low-density a-InGaZnO4 model with ρ = 5.24 g·cm⁻³, O atom (bonded to 2 Ga and 1 Zn; 2.57 Å from the defect) at interstitial H (charge -1; as a hydroxyl; nearest metals Ga at 2.4 Å, Zn at 2.5 Å, Ga at 2.6 Å, Zn at 2.6 Å and Zn at 3.0 Å) by HSE06 on r²SCAN geometries (remark: such values missed their lab check; a learned potential made the glass; metals trap two of the electrons, and in HSE06 such forms are almost never as stable as charge +1; includes a lasting rearrangement of the glass) → ¹⁷O C_Q 4.78 MHz